DFT results

At the r2SCAN + T-matrix and Boltzmann transport level, a substitutional Re impurity at the Si site (Re(Si)) in 3C-SiC (F-43m) (1 × 10^20 defects per cm^3, each with charge +1 and 2 unpaired electrons, no phonon scattering by free carriers) (remark: this method missed its lab check on dopants that give free carriers; the defect's scattering is probably a little low; leaves out scattering by the defect's spin or reorientation) shows a lattice thermal conductivity at 300 K with defect scattering from force-constant changes only of 357 W/mK.